r2SCAN+rVV10 predicts that Y<sub>2</sub>FeC (Immm) has an elastic stiffness C11 of 146 GPa, an elastic stiffness C12 of 16.1 GPa, an elastic stiffness C13 of 40.1 GPa, an elastic stiffness C22 of 259 GPa, an elastic stiffness C23 of 25.3 GPa and an elastic stiffness C33 of 92.2 GPa.

r²SCAN predicts that Ta2Mn (I4/mmm) has an elastic stiffness C11 of 430 GPa, an elastic stiffness C12 of 124 GPa, an elastic stiffness C13 of 159 GPa, an elastic stiffness C33 of 379 GPa, an elastic stiffness C44 of 103 GPa and an elastic stiffness C66 of 90.3 GPa.

r²SCAN gives CaLa<sub>4</sub>Pt<sub>4</sub> (I4/m) an elastic stiffness C11 of 78.9 GPa, an elastic stiffness C12 of 35.6 GPa, an elastic stiffness C13 of 28.9 GPa, an elastic stiffness C33 of 113 GPa, an elastic stiffness C44 of 15.8 GPa and an elastic stiffness C66 of 21.9 GPa.

r²SCAN gives Ca<sub>8</sub>Cu<sub>2</sub>In (C2/m) (remark: elastically unstable) an elastic stiffness C11 of 48.8 GPa, an elastic stiffness C12 of 17.1 GPa, an elastic stiffness C13 of 16.1 GPa, an elastic stiffness C22 of 51.3 GPa, an elastic stiffness C23 of 12.6 GPa and an elastic stiffness C33 of 41.1 GPa.

r²SCAN predicts that Ti<sub>6</sub>Pd<sub>5</sub>Pt (Immm) has an elastic stiffness C11 of 217 GPa, an elastic stiffness C12 of 135 GPa, an elastic stiffness C13 of 151 GPa, an elastic stiffness C22 of 269 GPa, an elastic stiffness C23 of 139 GPa and an elastic stiffness C33 of 213 GPa.

r²SCAN gives TiPd<sub>6</sub>Cu (P4/mmm) an elastic stiffness C11 of 283 GPa, an elastic stiffness C12 of 106 GPa, an elastic stiffness C13 of 166 GPa, an elastic stiffness C33 of 234 GPa, an elastic stiffness C44 of 100 GPa and an elastic stiffness C66 of 34.5 GPa.

r2SCAN+U+rVV10 gives TiSe<sub>2</sub>O<sub>5</sub> (C2/c) an elastic stiffness C11 of 51.7 GPa, an elastic stiffness C12 of 8.1 GPa, an elastic stiffness C13 of 33.2 GPa, an elastic stiffness C22 of 100 GPa, an elastic stiffness C23 of 25.9 GPa and an elastic stiffness C33 of 223 GPa.

r²SCAN predicts that UPtGe (Imm2) has an elastic stiffness C44 of 54.9 GPa, an elastic stiffness C55 of 51.2 GPa and an elastic stiffness C66 of 53.2 GPa.

r²SCAN predicts that yttrium tantalate (P2<sub>1</sub>/c) has an elastic stiffness C46 of -48.8 GPa.

r2SCAN+U+rVV10 gives NH4FeBr3 (P1) an elastic stiffness C45 of 0.4 GPa, an elastic stiffness C46 of 0.6 GPa and an elastic stiffness C56 of 0.6 GPa.

r2SCAN+rVV10 gives Ag2CdGeTe2Se2 (C2) an elastic stiffness C11 of 52.4 GPa, an elastic stiffness C12 of 35.3 GPa, an elastic stiffness C13 of 32.4 GPa, an elastic stiffness C22 of 54.9 GPa, an elastic stiffness C23 of 41.8 GPa and an elastic stiffness C33 of 67.1 GPa.

r²SCAN predicts that Au<sub>2</sub>In<sub>2</sub>Bi (Cmc2<sub>1</sub>) (remark: elastically unstable) has an elastic stiffness C11 of 94.3 GPa, an elastic stiffness C12 of 56.4 GPa, an elastic stiffness C13 of 70.2 GPa, an elastic stiffness C22 of 76.5 GPa, an elastic stiffness C23 of 47.5 GPa and an elastic stiffness C33 of 62.0 GPa.